Task: estimate the r2SCAN+rVV10 result for single Fe atom on free-standing graphene with a six-atom vacancy (one ring removed) whose 6 edge atoms are substituted by N (where it lands) (remark: the spin state depends on the k-mesh).
Answer: Hirshfeld spin moment of Fe 3.46 μB and total magnetic moment 3.03 μB

Task: estimate the r2SCAN+rVV10 result for single Fe atom on freestanding 1T-ZrS<sub>2</sub> monolayer with two S vacancies at nearest sites on opposite faces (at the transition state for passing through) (remark: the spin state depends on the k-mesh).
Answer: Hirshfeld spin moment of Fe 2.17 μB and total magnetic moment 2 μB

Q: What does r2SCAN+rVV10 give for single Fe adatom on a free-standing pristine 1T-PtSe<sub>2</sub> monolayer (at the transition state for passing through) (remark: the spin state depends on the k-mesh)?
A: The Hirshfeld spin moment of Fe is 3.48 μB and the total magnetic moment is 4 μB.